First-principles data

anatase TiO2 (I41/amd), N on O's site next to N on O's site, charge -1, spin 1/2, about C1 symmetry, nucleus: Ti with 2 N at 1.87 to 1.96 Å and 4 O at 1.96 to 2.04 Å, 1.96 Å from the atom with the most spin
functional: HSE
remark: this charge is never the stable one
smallest-magnitude principal value of the ⁴⁷Ti hyperfine tensor: 2.37 MHz
principal value of A(⁴⁷Ti) with the second-largest magnitude: 3.37 MHz
⁴⁷Ti hyperfine matrix eigenvalue with the largest absolute value: 3.61 MHz
core-polarization contribution to the ⁴⁷Ti isotropic hyperfine coupling: -2.90 MHz